O_i in amorphous InGaZnO4, charge state -1, O–Ga bond length 1.84 Å, O–In bond lengths 2.11 and 2.12 Å
functional: r²SCAN
remark: a learned potential made the glass; a lower form of another sort isn't counted
net atomic charge of that O from Bader analysis: -1.29 e